{"compound": "gaseous dicobalt hexacarbonyl tert-butylacetylene (CCTBA)", "system": "C atom (bonded to 2 C and 2 Co), in the isolated-molecule limit", "method": "r2SCAN+rVV10", "lower end of the C–C bond-length range [Å]": 1.34, "maximum bond distance r_max(C–C) [Å]": 1.50, "shortest C-Co bond distance [Å]": 1.96, "longest C-Co bond distance [Å]": 1.97}
{"compound": "hydroxylated m-ZrO2(-111) at a bridging OH coverage of 4.5 nm⁻²", "system": "C atom (in C6H5S; bonded to 2 C and S) of reacted PhSH (split into C6H5S (on Zr) and H (on O)), at a coverage of 0.75/nm²", "method": "r2SCAN+rVV10", "remark": "other products may be lower", "lower end of the C–C bond-length range [Å]": 1.39, "maximum bond distance r_max(C–C) [Å]": 1.41, "bond length d(C-S) [Å]": 1.76, "height above the topmost non-hydrogen atom of the adsorbate-free surface [Å]": 1.8}